Crystal, Space group, System, Theory, Result
Al4 Ti5 Zn1, P4/mmm, -, rev-vdW-DF2, E_form -0.4 eV atom⁻¹
rutile vanadium dioxide, P42/mnm, -0.75% biaxial strain in the (110) plane, HSE06, highest spin magnetic moment among all atomic sites 0.885 Bohr magnetons; energy relative to the unstrained structure 2.413 meV/atom; mean in-plane stress (negative in compression) -5.381 GPa